At the PBEsol on r2SCAN geometries level, palladium diffusion via vacancies in TiC [Fm3̄m, #225] (on C's site, paired with a vacancy of C, rich limits set by the pure elements or spontaneous vacancies, ignoring other compounds) (remark: the same calculation in r2SCAN missed its lab check; diffusion in real samples may be far faster) shows an activation energy of diffusion with equilibrium vacancies (Ti-rich) of 2.49 eV and an activation energy of diffusion with equilibrium vacancies (C-rich) of 3.16 eV.
According to r²SCAN, aluminum diffusion via vacancies in Ag [Fm3̄m, #225] (on Ag's site, paired with a vacancy of Ag) (remark: this method missed its lab check on differences between solutes) has an activation energy of diffusion with equilibrium vacancies of 1.31 eV and an activation energy of diffusion at a fixed vacancy concentration of 0.47 eV.
At the RPBE on r2SCAN geometries level, Cr migration by the vacancy mechanism in TaSi2 [P6222] (on Ta's site, paired with a vacancy of Ta, rich limits set by the pure elements or spontaneous vacancies, ignoring other compounds) (remark: the same calculation in r2SCAN missed its lab check; an upper bound; a lower path may be missing; diffusion in real samples may be far faster) shows an activation energy of diffusion with equilibrium vacancies (Ta-rich) of 8.21 eV and an activation energy of diffusion with equilibrium vacancies (Si-rich) of 6.88 eV.